crystal & system & method & remark & greatest height of the film's N beyond its outermost cations [Å] \\
\hline
short-circuited metal-insulator-metal stack (metal: Pt(111), insulator: wurtzite Al$_{0.67}$Sc$_{0.33}$N(0001)) & 8 cation planes thick, ordered alloy with zigzag chains of the rarer cation, fcc Pt strained to fit the film, abrupt single-domain model, with 1/3 H added for each outermost cation at its top interface, polarized toward the top interface, at the interface that the polarization points toward & r2SCAN+rVV10 & not checked against measurements & -0.55 \\